First-principles data

Formula & Space group & Case & Functional & Result & experiment \\
\hline
Zr2Nb2WRe & C2/m & - & DFT-PBEsol & N(E) within ~0.2 eV of E$_{F}$ 0.626 states/eV per atom; Hill shear modulus 70.14 GPa; Young's modulus (Voigt–Reuss–Hill average) 187.9 GPa & - \\
Pd$_{5}$CdAs & P4/mmm & ε_[001] = -1.5%, uniaxial & DFT-PBE & N(E) within ~0.2 eV of E$_{F}$ 0.364 states/eV per atom; strain energy per atom 1.232 meV atom⁻¹; σ (uniaxial, tension positive) -1.755 GPa & - \\
YAl$_{2}$Si$_{2}$ & P$\bar{3}$m1 & ε_[1$\bar{1}$00] = +2.4%, uniaxial & LAK & N(E) within ~0.2 eV of E$_{F}$ 0.289 states/eV per atom & - \\
TiNbN2 & R-3m & - & DFT-PBEsol & N(E) within ~0.2 eV of E$_{F}$ 0.418 states/eV per atom; avg. Fermi velocity v$_{F}$ 7.406 10⁵ m/s; ΔE relative to Pmm2 -122.8 meV atom⁻¹ & - \\
Sr$_{2}$SbNbO$_{6}$ & P4/mmm & - & DFT-PBEsol & N(E) within ~0.2 eV of E$_{F}$ 0.179 states/eV per atom & - \\
TaNbSe$_{8}$ & P422 & +0.8% equibiaxial strain in (001) & DFT-PBEsol & N(E) within ~0.2 eV of E$_{F}$ 0.260 states/eV per atom; strain energy per atom 1.167 meV atom⁻¹; average in-plane stress (σ$_{xx}$ + σ$_{yy}$)/2 (tensile > 0) 1.085 GPa & - \\
Co$_{2}$RuSi & Fm$\bar{3}$m & keeping the Co$_{2}$MnSi lattice & WC & N(E) within ~0.2 eV of E$_{F}$ 1.419 states/eV per atom; avg. Fermi velocity v$_{F}$ 1.981 10⁵ m/s; spin polarization around the Fermi energy -57.05 %; maximum local spin moment 1.183 μB & - \\
full-Heusler Co$_{2}$MnGa & - & ε_[110] = +4.5%, uniaxial & DFT (LDA) & N(E) within ~0.2 eV of E$_{F}$ 0.666 states/eV per atom; avg. Fermi velocity v$_{F}$ 1.932 10⁵ m/s; spin polarization around the Fermi energy 52.14 %; maximum local spin moment 2.947 μB & unstrained Co2MnGa (L21, Fm-3m): ordered moment 3 μB (for Mn) \\